{"compound": "interstitial N at the asymmetric 52.2° grain boundary (3 -4 0)/(2 -11 10) (Σ75) in fcc Cu", "system": "site ranked 47 of 90 from the most stable by a learned potential, 1.04 solute atoms per nm²", "method": "RPBE", "remark": "not checked against measurements; may depend on the cell's size", "segregation energy from its most stable site in bulk Cu (negative if bound) [eV]": -0.25}